Ag2As2S3Te2Se [Cm, No. 8]; DFT (PBEsol); average nearest-neighbor distance around Te (CN = 2) 2.674 Å; average nearest-neighbor distance around Se (CN = 2) 2.637 Å
BiSb3STe3Se2 [Cm, No. 8]; PBE+D3(BJ); average nearest-neighbor distance around Te (CN = 2) 2.954 Å; average nearest-neighbor distance around Se (CN = 2) 2.815 Å